Calculated properties

Task: estimate the binary-encounter-Bethe (BEB) theory on G0W0 levels//ωB97X-D3(BJ) result for gaseous V(OH)3 (name: trihydroxovanadium) (remark: not checked against measurements).
Answer: total electron-impact ionization cross section at 10 eV 0.0798 Å², total electron-impact ionization cross section at 12 eV 0.284 Å², total electron-impact ionization cross section at 15 eV 1.42 Å², total electron-impact ionization cross section at 20 eV 3.47 Å², total electron-impact ionization cross section at 30 eV 6.40 Å² and total electron-impact ionization cross section at 50 eV 9.16 Å²

Q: What does binary-encounter-Bethe (BEB) theory on G0W0 levels//ωB97X-D3(BJ) give for gaseous RuH(PF3)4 (name: hydridotetrakis(trifluorophosphine)ruthenium) (remark: not checked against measurements)?
A: The total electron-impact ionization cross section at 10 eV is 0.165 Å², the total electron-impact ionization cross section at 12 eV is 0.731 Å², the total electron-impact ionization cross section at 15 eV is 2.11 Å², the total electron-impact ionization cross section at 20 eV is 5.86 Å², the total electron-impact ionization cross section at 30 eV is 14.7 Å² and the total electron-impact ionization cross section at 50 eV is 23.9 Å².

Q: What does binary-encounter-Bethe (BEB) theory on G0W0 levels//ωB97X-D3(BJ) give for gaseous Sc(SiH3)Cl2 (name: dichloro(silyl)scandium) (remark: not checked against measurements)?
A: The total electron-impact ionization cross section at 10 eV is 0.127 Å², the total electron-impact ionization cross section at 12 eV is 0.522 Å², the total electron-impact ionization cross section at 15 eV is 3.02 Å², the total electron-impact ionization cross section at 20 eV is 7.05 Å², the total electron-impact ionization cross section at 30 eV is 11.9 Å² and the total electron-impact ionization cross section at 50 eV is 15.1 Å².

Q: What does binary-encounter-Bethe (BEB) theory on G0W0 levels//ωB97X-D3(BJ) give for gaseous IO (name: iodine monoxide) (remark: not checked against measurements)?
A: The total electron-impact ionization cross section at 10 eV is 0.0169 Å², the total electron-impact ionization cross section at 12 eV is 0.352 Å², the total electron-impact ionization cross section at 15 eV is 1.19 Å², the total electron-impact ionization cross section at 20 eV is 2.68 Å², the total electron-impact ionization cross section at 30 eV is 4.62 Å² and the total electron-impact ionization cross section at 50 eV is 6.14 Å².

Task: estimate the binary-encounter-Bethe (BEB) theory on G0W0 levels//ωB97X-D3(BJ) result for gaseous Hf(iPr)(OMe)3 (name: isopropyltrimethoxohafnium) (remark: not checked against measurements).
Answer: total electron-impact ionization cross section at 10 eV 0.337 Å², total electron-impact ionization cross section at 12 eV 1.47 Å², total electron-impact ionization cross section at 15 eV 4.28 Å², total electron-impact ionization cross section at 20 eV 10.7 Å², total electron-impact ionization cross section at 30 eV 19.7 Å² and total electron-impact ionization cross section at 50 eV 27.2 Å²

Q: What does binary-encounter-Bethe (BEB) theory on G0W0 levels//ωB97X-D3(BJ) give for gaseous TeH(OMe) (name: hydrido(methoxo)tellurium) (remark: not checked against measurements)?
A: The total electron-impact ionization cross section at 10 eV is 0.435 Å², the total electron-impact ionization cross section at 12 eV is 1.13 Å², the total electron-impact ionization cross section at 15 eV is 2.47 Å², the total electron-impact ionization cross section at 20 eV is 4.77 Å², the total electron-impact ionization cross section at 30 eV is 7.90 Å² and the total electron-impact ionization cross section at 50 eV is 10.2 Å².

Task: estimate the binary-encounter-Bethe (BEB) theory on G0W0 levels//ωB97X-D3(BJ) result for gaseous Pt(NH2)(acac) (name: (acetylacetonato)(amido)platinum) (remark: not checked against measurements).
Answer: total electron-impact ionization cross section at 10 eV 0.922 Å², total electron-impact ionization cross section at 12 eV 2.50 Å², total electron-impact ionization cross section at 15 eV 5.24 Å², total electron-impact ionization cross section at 20 eV 10.8 Å², total electron-impact ionization cross section at 30 eV 18.7 Å² and total electron-impact ionization cross section at 50 eV 25.3 Å²

Task: estimate the binary-encounter-Bethe (BEB) theory on G0W0 levels//ωB97X-D3(BJ) result for gaseous HfPhCl3 (name: trichloro(phenyl)hafnium) (remark: not checked against measurements).
Answer: total electron-impact ionization cross section at 10 eV 0.142 Å², total electron-impact ionization cross section at 12 eV 0.974 Å², total electron-impact ionization cross section at 15 eV 4.47 Å², total electron-impact ionization cross section at 20 eV 11.1 Å², total electron-impact ionization cross section at 30 eV 20.0 Å² and total electron-impact ionization cross section at 50 eV 26.9 Å²

Q: What does binary-encounter-Bethe (BEB) theory on G0W0 levels//ωB97X-D3(BJ) give for gaseous Hf(GeH3)(NMe2)3 (name: tris(dimethylamido)(germyl)hafnium) (remark: not checked against measurements)?
A: The total electron-impact ionization cross section at 10 eV is 1.15 Å², the total electron-impact ionization cross section at 12 eV is 3.19 Å², the total electron-impact ionization cross section at 15 eV is 7.28 Å², the total electron-impact ionization cross section at 20 eV is 15.5 Å², the total electron-impact ionization cross section at 30 eV is 26.7 Å² and the total electron-impact ionization cross section at 50 eV is 35.0 Å².

Task: estimate the binary-encounter-Bethe (BEB) theory on G0W0 levels//ωB97X-D3(BJ) result for gaseous HSCH2CH2SH (name: 1,2-ethanedithiol) (remark: not checked against measurements).
Answer: total electron-impact ionization cross section at 10 eV 0.167 Å², total electron-impact ionization cross section at 12 eV 0.941 Å², total electron-impact ionization cross section at 15 eV 2.73 Å², total electron-impact ionization cross section at 20 eV 6.02 Å², total electron-impact ionization cross section at 30 eV 10.5 Å² and total electron-impact ionization cross section at 50 eV 13.8 Å²

Task: estimate the binary-encounter-Bethe (BEB) theory on G0W0 levels//ωB97X-D3(BJ) result for gaseous GaMe2(GeH3) (name: (germyl)dimethylgallium) (remark: not checked against measurements).
Answer: total electron-impact ionization cross section at 10 eV 0.151 Å², total electron-impact ionization cross section at 12 eV 0.814 Å², total electron-impact ionization cross section at 15 eV 2.78 Å², total electron-impact ionization cross section at 20 eV 6.49 Å², total electron-impact ionization cross section at 30 eV 11.2 Å² and total electron-impact ionization cross section at 50 eV 14.5 Å²

Task: estimate the binary-encounter-Bethe (BEB) theory on Hartree-Fock orbitals with an ωB97M-V threshold result for gaseous Ta(OEt)5 (name: pentaethoxotantalum) (remark: not checked against measurements).
Answer: total electron-impact ionization cross section at 10 eV 0.149 Å², total electron-impact ionization cross section at 12 eV 0.835 Å² and total electron-impact ionization cross section at 15 eV 3.39 Å²